bulk diffusion of Bi in Rh was studied in r²SCAN (remark: this method missed its lab check), where its energy penalty for substitutional occupancy by Bi relative to its most stable state there equals 0.00 eV and its energy difference between the substitutional Bi–vacancy pair on Rh sites and the most stable state of Bi there equals 1.20 eV. Within RPBE, diffusion of Bi through the fcc Ir lattice (remark: the same calculation in r2SCAN missed its lab check) is found to have an energy penalty for substitutional occupancy by Bi relative to its most stable state there of 0.00 eV and an energy difference between the substitutional Bi–vacancy pair on Ir sites and the most stable state of Bi there of 0.71 eV.